Computed values

r2SCAN+rVV10 gives Sn-doped polar orthorhombic ZrO2 (Pca2₁) with Sn on 6.25% of cation sites ((001) layer biaxially strained by 0%, one Zr30Sn2O64 quasirandom cell, no configurational averaging) a density of 6.119 g/cm3 and an effective polar phonon frequency of 303 cm^-1.
PBEsol gives randomly placed Rh atoms on Co sites in CoSi2 [Fm-3m] (2.9 per 100 lattice sites, or 9% of the Co sites) a density of 5.18 g/cm3 and a volume dilatation referred to a perfect lattice of as many sites (uncertain by no less than 0.5 percentage points) of 1.6 %.
rev-vdW-DF2 gives solid Lu(C15H26NSi)(C4H14NSi2)2 (C15H26NSi has SMILES Cc1c(C)c(C)[c-]([Si](C)(C)N2CCCC2)c1C, C4H14NSi2 has SMILES C[SiH](C)[N-][SiH](C)C) (crystalline molecular solid, P21/c symmetry, primitive-cell Z = 4) a density of 1.443 g/cm3 and a lattice parameter along the unique axis of 18.969 Å.
PBEsol gives randomly distributed substitutional Mo on Ti sites in TiSi2 (titanium disilicide) [Fddd, no. 70] (c = 6.2/100 per lattice site, or 19% relative to Ti sites only) a density of 4.58 g/cm3 and a volume dilatation referred to a perfect lattice of as many sites (uncertain by no less than 0.5 percentage points) of -0.9 %.
r2SCAN+rVV10 predicts that tetragonal (P42/nmc) HfO2 with Mg on 6.25% of the cation sites and Mo on 6.25% of the cation sites (stress-free, one quasi-random Hf28Mg2Mo2O64 cell) (remark: the tetragonal cell is distorted, and is tetragonal only on average) has a density of 9.843 g/cm3 and an effective polar phonon frequency of 246 cm^-1.
r2SCAN+rVV10 gives iron-doped wurtzite GaN (16.7% of cation sites) (fully relaxed Ga40Fe8N48 supercell, one special quasi-random structure) (remark: an electronic state is unsure) a density of 5.935 g/cm3, an effective polar phonon frequency perpendicular to the c axis of 545 cm^-1 and an effective polar phonon frequency along the c axis of 520 cm^-1.
r2SCAN+rVV10 gives polar orthorhombic (Pca21) Hf0.5Zr0.5O2 with Ga on 3.12% of the cation sites and P on 3.12% of the cation sites (stress-free, one quasi-random Hf15Zr15GaPO64 cell) a density of 7.995 g/cm3 and an effective polar phonon frequency of 299 cm^-1.
PBEsol gives randomly placed Co atoms on Ni sites in NiSi [Pnma] (12.0 per 100 lattice sites, or 24% of the Ni sites) a density of 6.16 g/cm3 and a volume dilatation referred to a perfect lattice of as many sites (uncertain by no less than 0.5 percentage points) of -1.1 %.
PBEsol predicts that randomly placed V vacancies in V3Si [Pm-3n] (6.2 per 100 lattice sites, or 8% of the V sites, begun with parallel moments) has a density of 5.68 g/cm3 and a volume dilatation referred to a perfect lattice of as many sites (uncertain by no less than 0.5 percentage points) of -2.0 %.
rev-vdW-DF2 predicts that solid Bi2(Et)4Te (molecular solid, SG P43212, 4 f.u./primitive cell) has a density of 3.121 g/cm3, a lattice constant a of 9.960 Å, a lattice constant c of 14.197 Å and a frequency of the lowest optical mode at the Γ point of 19 cm^-1.
rev-vdW-DF2 predicts that solid Cr(C4H7)(C5H5)(CO)2 (C4H7 has SMILES C=C([CH2-])C) (crystalline molecular solid, P21/c symmetry, primitive-cell Z = 4) has a density of 1.536 g/cm3, a lattice parameter along the unique axis of 9.047 Å and a frequency of the lowest optical mode at the Γ point of 40 cm^-1.
rev-vdW-DF2 gives solid Al2(C7H16NO)2(tBu)4 (C7H16NO has SMILES CC(C)(C)NCCC[O-]) (ordered model of a disordered molecular solid, space group C2/c, 4 formula units in the primitive cell, assumed isostructural with the gallium analog) a density of 1.055 g/cm3 and a lattice parameter along the unique axis of 11.054 Å.